HfMoC (No. 156), (11-20) surface, d_slab = 6.3 Å | DFT-PBEsol | electronic density of states near the Fermi level (within about 0.2 eV) 0.709 states/eV per atom
HfWO4 (P21/c), (001) surface, 10.2 Å film | DFT-PBEsol (remark: doubtful: the gap is so narrow that the bands may be crossed or inverted) | calculated VBM–CBM gap 0.09 eV